| crystal | system | method | remark | result |
|---|---|---|---|---|
| unsupported (100) nanosheet comprising 6 cationic layers of orthorhombic Pca21-HfO2 | polar axis: c, adsorbate: O as peroxide, atoms added per face per cell: 1, cell area: 25 Å² | r²SCAN+rVV10 | not checked against measurements | out-of-plane distance between metal-ion layers 1 and 2, numbered from each free surface and averaged over the two 2.622 Å; out-of-plane distance between metal-ion layers 2 and 3, numbered from each free surface and averaged over the two 2.630 Å; out-of-plane distance between metal-ion layers 3 and 4, numbered from each free surface and averaged over the two 2.622 Å |
| unsupported (011) nanosheet comprising 8 cationic layers of orthorhombic Pca21-ZrO2 | polar axis along c, 3 H2O adsorbed on each surface per 38 Å² cell | r²SCAN+rVV10 | not checked against measurements | interplanar spacing of cation planes 1 and 2, indexed from the surface the polarization points toward 1.653 Å; interplanar spacing of cation planes 2 and 3, indexed from the surface the polarization points toward 1.850 Å; interplanar spacing of cation planes 3 and 4, indexed from the surface the polarization points toward 1.807 Å; interplanar spacing of cation planes 4 and 5, indexed from the surface the polarization points toward 1.810 Å; interplanar spacing of cation planes 5 and 6, indexed from the surface the polarization points toward 1.804 Å; interplanar spacing of cation planes 6 and 7, indexed from the surface the polarization points toward 1.774 Å |
| unsupported (101) nanosheet comprising 8 cationic layers of orthorhombic Pca21-Hf0.5Zr0.5O2 | alternating hafnium and zirconium planes, polar direction c, 1 by 2 cell of area 74 Å² in which the positive face gains 1 OH⁻ and the negative face gains 1 H⁺ | r²SCAN+rVV10 | not checked against measurements | interplanar spacing of cation planes 1 and 2, indexed from the surface the polarization points toward 1.525 Å; interplanar spacing of cation planes 2 and 3, indexed from the surface the polarization points toward 1.950 Å; interplanar spacing of cation planes 3 and 4, indexed from the surface the polarization points toward 1.811 Å; interplanar spacing of cation planes 4 and 5, indexed from the surface the polarization points toward 1.829 Å; interplanar spacing of cation planes 5 and 6, indexed from the surface the polarization points toward 1.806 Å; interplanar spacing of cation planes 6 and 7, indexed from the surface the polarization points toward 1.931 Å |